DFT results

Within r²SCAN+U, the barium calcium manganese oxide Ba7Ca2Mn5O20 (space group Amm2, orthorhombic) (remark: the magnetic order is undecided) is found to have a net magnetic moment of 0.0 μB/atom.
Within r²SCAN+U, the magnesium vanadium oxide MgV3O7 (space group Cm, monoclinic) is found to have a net magnetic moment of 0.0 μB/atom.
Within DFT-HSE06, In5Ta5O4(CN2)F20 (space group P4/nmm, tetragonal) is found to have a net magnetic moment of 0.0 μB/atom.
Cs2Ag3 (space group Immm) was studied in DFT-PBEsol, where its net magnetic moment equals 0.0 μB/atom.
the silver zinc antimonide AgZnSb (space group P-43m, cubic) was studied in DFT-r2SCAN, where its net magnetic moment equals 0.0 μB/atom.
Within DFT-r2SCAN, the cobalt manganese selenide CoMnSe2 (space group P-4m2, tetragonal) is found to have a net magnetic moment of 0.0 μB/atom.
columbite-type SnO2 was studied in DFT-r2SCAN, where its net magnetic moment equals 0.0 μB/atom.
GeAs (space group P63/mmc) was studied in HSE06+D3, where its net magnetic moment equals 0.0 μB/atom.